Computed values

We ran PBE+D3(BJ) on Zn3S2Se (space group No. 21) and found that its θ_D from the mean sound velocity is 346.2 K. We ran PBEsol on TiTaRu2 (space group No. 123) (-0.5% uniaxial strain along [001]) and found that its mean atomic volume is 14.8 Å³/atom. We ran PET-OMat-S (machine-learned potential) on In6NBr3 (space group Fm-3m) and found that its enthalpy of formation is 0.00 eV atom⁻¹. When Re2Ag (space group Cmmm) is calculated with vdW-DF (remark: doubtful: it includes the strain energy of another functional's geometry), the enthalpy of formation is 0.71 eV atom⁻¹. We ran PBEsol on RbH (space group No. 225) (on the lattice of CsH) and found that its orientationally averaged electronic relative permittivity ε_r,∞ is 2.812, its n_∞ (orientational average) is 1.677 and its n_e − n_o is 0.000. When NbMoN2 (space group No. 187) is calculated with LAK, the mean atomic volume is 10.9 Å³/atom. We ran vdW-DF on Mg6CdZnO8 (space group C2/m) and found that its effective mass of electrons is 0.33 mₑ. When TaTi2VO8 (space group No. 47) is calculated with PBEsol, the total magnetic moment per atom is 0.15 μB/atom. When zinc-blende SiGe (space group F-43m) is calculated with PBEsol, the volumetric mass density is 3.937 g/cm³, the nearest-neighbor distance averaged over all atoms is 2.398 Å, the lattice parameter a is 5.539 Å and the minimum distance from Si to any other atom is 2.398 Å. When 27R-SiC (+3.6% uniaxial strain along [1-100]) is calculated with PBEsol, the E_strain is 18.55 meV per atom and the tension-positive uniaxial stress is 16.05 GPa. When Hf3RuN4 (space group No. 166) (on the lattice of Hf3NbN4) is calculated with PBE, the mean density of states in a window of roughly ±0.2 eV centred on E_F is 0.215 states/eV per atom. When NiO (space group Fm-3m) is calculated with SevenNet-l3i5 (machine-learned potential) (remark: not the ground state), the bulk modulus K is 163 GPa. Experiment gives it a bulk modulus of 199 GPa (bunsenite, 298 K, isothermal). We ran LDA on Zn2SeTe (space group P3m1) and found that its effective mass of electrons is 0.08 mₑ. When Cu4PtNi2Al (space group No. 166) (at 3 GPa) is calculated with EAM (force field), the mean atomic volume is 12.0 Å³/atom. When IrAgCu2 (space group P2/m) is calculated with PBE, the volumetric mass density is 12.51 g/cm³, the nearest-neighbor distance averaged over all atoms is 2.679 Å, the lattice parameter a is 4.647 Å, the unit cell dimension b is 2.679 Å, the cell length c is 4.889 Å and the β (conventional cell) is 111.3 degrees. We ran PET-MAD-S 1.6 (machine-learned potential) on CSi3 (space group No. 156) and found that its mean atomic volume is 14.6 Å³/atom. We ran r²SCAN on rutile WO2 (space group No. 136) and found that its lowest zone-center optical phonon frequency (negative if imaginary) is 131.7 cm^-1. We ran PBE on ordered Ba2Mg0.5Zn0.5As2 (space group No. 23) (-2.25% biaxial strain in the (001) plane, other dimensions held) (remark: doubtful) and found that its orientationally averaged effective hole mass (harmonic average) is 0.477 mₑ. We ran GW (G0W0 from PBE) on NaLaZr2O6 (space group No. 225) (remark: doubtful: the step to a band edge, which was taken from another method's bands, may not hold here) and found that its computed bandgap energy is 3.97 eV. When GdSc3O6 (space group No. 8) is calculated with PBE, the enthalpy of formation is -3.41 eV atom⁻¹. We ran PBE on Ti4Ni7Ge6 (space group No. 229) (remark: doubtful) and found that its mean density of states in a window of roughly ±0.4 eV centred on E_F is 0.858 states/eV per atom and its spin polarisation in the vicinity of the Fermi level is -2.38 %. We ran PBE0@PBE on an atomically thin sheet of ordered WS1.5Se0.5 and found that its computed bandgap energy is 3.02 eV. We ran PBEsol on Hf2WVO8 (space group No. 65) (remark: without LO-TO splitting) and found that its ω_max(Γ) is 793 cm^-1. We ran r²SCAN on trigonal K1.5Na0.5SeO4 and found that its G_Hill is 20.78 GPa, its aggregate Young's modulus Y (VRH) is 51.86 GPa, its elastic stiffness constant C11 is 63.63 GPa, its elastic stiffness constant C12 is 22.70 GPa and its elastic stiffness constant C13 is 13.36 GPa.